Simulation summary

formula & case & theory & remark & Lu 4d binding energy minus that of lutetium substituting for hafnium in charge state -1 [eV] \\
\hline
m-HfO$_2$ & Li$_{\mathrm{i}}$–Lu$_{\mathrm{Hf}}$, charge 0, atom: Lu with 7 O at 2.20 to 2.31 Å and 1 Li at 2.59 Å, part of the defect & HSE06 ΔSCF on r2SCAN geometries & such values missed their lab check, which had only other elements & 0.32 \\